α-mercury sulfide, -1.5% isotropic strain within the (10-10) plane
functional: PBE+D3(BJ)
hole mass (harmonic mean over directions): 0.875 m_e
energy relative to the unstrained cell: 1.736 meV/atom
mean in-plane stress, positive in tension: -0.772 GPa

ReWS3Se, 2D slab, constrained to the NbWS3Se lattice
functional: GGA-PBEsol
mean distance to the nearest neighbour: 2.406 Å
height between the outermost atoms: 3.191 Å
mean distance from the Re site to its 6 nearest neighbours: 2.434 Å

ordered PbS0.5Se0.5 (R-3m), -1% [1-100] uniaxial strain
functional: GGA-PBE
lattice constant a: 4.292 Å
lattice constant c: 21.26 Å
density: 7.673 g/cm³
mean distance to the nearest neighbour: 3.027 Å
shortest distance from Pb to its first shell of neighbours: 3.006 Å
longest distance from Pb to its first shell of neighbours: 3.093 Å

ordered In0.75Ga0.25N (P3m1)
functional: PBEsol+D3(BJ)
volume: 14.2 Å³ per atom

PrB6 (praseodymium hexaboride) (Pm-3m)
functional: GGA-PBEsol
remark: not the ground state
net magnetic moment: 0.32 μB per atom

GeSSe (P3m1), constrained to the SnSSe lattice
functional: optB88-vdW
lowest optical phonon at the zone centre (negative if imaginary): 95.41 cm⁻¹

TiCo (Pm-3m), -4.5% (001) biaxial strain, out-of-plane dimension fixed
functional: DFT-LDA
remark: not the ground state
density of states within about 0.2 eV of the Fermi level: 1.184 states/eV per atom
mean Fermi velocity: 3.406 10⁵ m/s
energy relative to the unstrained cell: 79.34 meV/atom
mean in-plane stress, positive in tension: -24.22 GPa

Si3C (R3m), -2% [0001] uniaxial strain
functional: Tersoff (force field)
volume: 14.4 Å³ per atom

ordered CdTe0.25Se0.25S0.5 (Cm)
functional: HSE
calculated smallest direct gap: 1.062 eV

ordered Sn0.5Ge0.5O2 (Cmmm), under +1.5% shear between [010] and [001]
functional: GGA-PBE
remark: without LO-TO splitting
highest zone-center phonon frequency: 744 cm⁻¹

Ag2V3S6Te (P-62m), -1.2% [1-100] uniaxial strain
functional: MS2
density of states within about 0.4 eV of the Fermi level: 0.440 states/eV per atom

Ta (Im-3m)
functional: AM05
density of states within about 0.2 eV of the Fermi level: 1.344 states/eV per atom
mean Fermi velocity: 5.896 10⁵ m/s